Computed values

crystal, system, theory, remark, result
"reconstructed clean monoclinic HfO2(001) in which each replaced O then gave way to 2 Br, at 2.8 per nm²", "recoil ejection of Br from the surface, Br knocked outward at 0° to the surface normal, no atom higher, 1 Br-Hf bond to the substrate, 1.06 nm² supercell at 0 K", PBEsol on r²SCAN geometries, not checked against measurements, frozen-geometry removal energy E_rem of neutral Br 5.12 eV
α-cristobalite SiO2(101) with 4.9 single silanols per nm², "band of the C-H stretch of CH bonded to two O (one mode per cell) at the reacting site after the step O-Ru(C5H5)* + HCOOH → O-Ru(O2CH)* + CpH (earlier: RuCp2 binds at O-H and loses Cp as CpH), 1.6 nm² cell", PBEsol, such values missed their lab check in r2SCAN+rVV10; the product may have lower forms, harm. freq. 3027 cm⁻¹